Simulation summary

Compound  Symmetry  System  Functional  Remark  Surface energy γ [J/m^2]
SrTaIr(100) surface  P4/nmm  4.5 Å thick film  PET-MAD-S 1.6 (machine-learned potential)  -  1.33
Rb2CdSnTe4  I-42m  (100) surface, 13.1 Å film  DFT-PBEsol  -  0.19
BaSI(010) surface  C2/m  12.7 Å thick film  DFT-PBEsol  -  0.28
DyCuAl(10-10) surface  P-62m  6.0 Å thick film  DFT-PBEsol  doubtful  1.38